Q: What does DFT (PBEsol) give for AlN4W3 [Fmm2, #42]?
A: The volume is 10 Å³/atom.

Q: What does PET-OMAD-S (machine-learned potential) give for Al6MgSc [P4/mmm, #123] (-1% biaxial strain in the (001) plane)?
A: The volume is 17 Å³/atom.

Task: estimate the DFT (PBEsol) result for AlLaPd [C2/m, #12].
Answer: volume 22 Å³/atom

Q: What does HSE06 hybrid DFT give for Hf2GaN [P63/mmc]?
A: The volume is 15 Å³/atom.